Calculated properties

When a neutral vacancy on the Sc sublattice (VSc) (5-fold site) in Sc8P3Te3S (R-3m, #166) (30-atom simulation cell) is calculated with DFT (r2SCAN), the mean density of states in a window of roughly ±0.4 eV centred on EF is 0.511 states/eV per atom. We ran DFT-PBEsol on a neutral Mg vacancy (site 2 of 4) in Mg8YZn4 (C2/m) (52-atom cell) and found that its mean density of states in a window of roughly ±0.4 eV centred on EF is 0.368 states/eV per atom. When Ba3LaS4 (P2/c, #13) is calculated with HSE12, the mean density of states in a window of roughly ±0.4 eV centred on EF is 0.244 states/eV per atom. We ran SCAN+rVV10 on As substituting for Mn in Heusler Co2MnGa (Fm-3m) (25% As) and found that its mean density of states in a window of roughly ±0.4 eV centred on EF is 0.553 states/eV per atom, its spin polarisation of the electronic states near the Fermi level is 17.43 %, its M_tot per cell is 16.45 Bohr magnetons and its highest spin magnetic moment among all atomic sites is 3.280 Bohr magnetons. We ran DFT (LDA) on P substituting for C (PC) (site 2 of 2) in TiNbC (R3m, #160) (1 out of 8) and found that its mean density of states in a window of roughly ±0.4 eV centred on EF is 0.672 states/eV per atom. We ran DFT (r2SCAN) on Mo on a lattice site (MoFe) in hcp iron (P6_3/mmc, #194) (1 out of 36) (remark: doubtful) and found that its mean density of states in a window of roughly ±0.4 eV centred on EF is 0.987 states/eV per atom, its spin polarisation of the electronic states near the Fermi level is -64.81 %, its M_tot per cell is 94.28 Bohr magnetons and its highest spin magnetic moment among all atomic sites is 2.888 Bohr magnetons. We ran vdW-DF-C09 on Li substituting for Mg (LiMg) in Sr4Mg3 (Cmmm, #65) (1 out of 12) and found that its mean density of states in a window of roughly ±0.4 eV centred on EF is 1.004 states/eV per atom. When Cu substituting for Si in 1T-SiTe2 (P-3m1) (1 in 9) is calculated with DFT (LDA), the mean density of states in a window of roughly ±0.4 eV centred on EF is 0.431 states/eV per atom. We ran HISS on V6MoFe (Pm-3, #200) and found that its mean density of states in a window of roughly ±0.4 eV centred on EF is 0.782 states/eV per atom. We ran HSE12s on a neutral vacancy on the P sublattice (VP) (site 2 of 3) in In6AlP3As4 (Cm, #8) (42-atom simulation cell) and found that its mean density of states in a window of roughly ±0.4 eV centred on EF is 0.310 states/eV per atom. When Fe substituting for Ir (FeIr) in Ir4Cu3O12 (Im-3, #204) (1 out of 8) is calculated with HSE12s (remark: doubtful: the cell isn't fully relaxed), the mean density of states in a window of roughly ±0.4 eV centred on EF is 0.061 states/eV per atom, the spin polarisation of the electronic states near the Fermi level is -80.75 %, the M_tot per cell is 11 Bohr magnetons and the highest spin magnetic moment among all atomic sites is 4.271 Bohr magnetons. When a neutral Si-on-Nb antisite in NbWGeSi3 (P4mm) (24-atom cell) is calculated with vdW-DF3-opt1, the mean density of states in a window of roughly ±0.4 eV centred on EF is 0.339 states/eV per atom. We ran DFT (r2SCAN) on Li substituting for Ru (LiRu) in Ru2Al3 (I4/mmm, #139) (x_Li = 5.56%) and found that its mean density of states in a window of roughly ±0.4 eV centred on EF is 0.271 states/eV per atom. We ran DFT-PBEsol on a neutral vacancy on the Hf sublattice (VHf) (next to 4 Cu and 9 Hf) in Hf4RhCu (P4/mmm, #123) (24-atom simulation cell) and found that its mean density of states in a window of roughly ±0.4 eV centred on EF is 0.881 states/eV per atom. When Pd substituting for Ni (site 3 of 5) in Fe4Co3Ni9 (P-4m2) (5.56% Pd) is calculated with r²SCAN+rVV10, the mean density of states in a window of roughly ±0.4 eV centred on EF is 0.568 states/eV per atom, the spin polarisation of the electronic states near the Fermi level is -54.64 %, the M_tot per cell is 46.66 Bohr magnetons and the highest spin magnetic moment among all atomic sites is 3.228 Bohr magnetons. We ran r²SCAN+rVV10 on L10 VRh and found that its mean density of states in a window of roughly ±0.4 eV centred on EF is 1.029 states/eV per atom.